* (100)-oriented tetragonal HfVGa surface (P4/nmm), 3.7-Å-thick slab: DFT (LDA) density of states within about 0.2 eV of the Fermi level 1.487 states/eV per atom
* La5NiTe2 (Pbam), (100) surface, 12.1 Å film: DFT-PBEsol density of states within about 0.2 eV of the Fermi level 1.391 states/eV per atom
* orthorhombic Pd8In2Bi (Cmmm), zinc-for-indium substitution (ZnIn), 1 out of 6: DFT (r2SCAN) density of states within about 0.4 eV of the Fermi level 0.469 states/eV per atom
* MnFe6Al5 (Cmmm), (010) surface, 6.0 Å film: DFT (r2SCAN) (remark: doubtful) surface energy 1.75 J/m²
* HfGa7 (Fm-3m), Pb substituting for Ga (next to 12 Ga), 1 in 28: WC density of states within about 0.4 eV of the Fermi level 0.469 states/eV per atom
* tetragonal ScNbGe (I4/mmm): DFT (r2SCAN) lattice constant a 3.895 Å, lattice constant c 14.93 Å
* orthorhombic MgHg2SSe2 (Cmc21), bismuth-for-mercury substitution (BiHg), 1 out of 12: DFT (r2SCAN) lattice constant a 12.89 Å, lattice constant b 7.419 Å, lattice constant c 6.924 Å, mean distance from the doped site to its 4 nearest neighbours 2.831 Å, change in volume per atom 1.732 %
* KAuCdS2 (P2/c): r²SCAN+rVV10 volume 25.3 Å³ per atom